Crystal; System; Theory; Remark; Result
InGaZnO4 (R3m) with Ge on 6.25% of the In sites (7.7×10²⁰ cm⁻³); crystal with Ga and Zn in separate layers, periodic array of neutral dopants, at the undoped r2SCAN lattice, no spin-orbit coupling; TASK on r2SCAN geometries; not checked against measurements; number of free electrons per dopant 1
amorphous InGaZnO4 quenched at 270 K/ps; "Zn atom (bonded to 4 O and 1 H; to 4 O without the defect; 1.97 Å from the defect) at interstitial H (charge -1; as H on metal; nearest metals Ga at 1.8 Å, Zn at 1.8 Å, Zn at 2.0 Å, Ga at 2.7 Å and In at 3.5 Å)"; LAK on r2SCAN geometries; "such values missed their lab check; a learned potential made the glass; usually not the lowest form at this charge"; quadrupole coupling C_Q of ⁶⁷Zn 7.5 MHz
surface-bound AlF on the (321) facet of molybdenum; 1.11 nm² surface supercell; RPBE//rev-vdW-DF2; "not checked against measurements; lies above a mixture of thinner and denser layers in rev-vdW-DF2"; "mean adsorption energy per adsorbate (negative if bound) (3.6 per nm²) -2.73 eV; mean adsorption energy per adsorbate (negative if bound) (7.2 per nm²) -2.67 eV; mean adsorption energy per adsorbate (negative if bound) (9.0 per nm²) -2.67 eV; mean adsorption energy per adsorbate (negative if bound) (11.7 per nm²) -2.58 eV"
1,3-dimethylimidazol-2-ylidene adsorbed on β-Si3N4(0001) with 6.0 F and 6.0 NH per nm²; molecular adsorption, coverage 0.67 nm⁻²; r2SCAN+rVV10; not checked against measurements; adsorption energy (negative if bound) -0.62 eV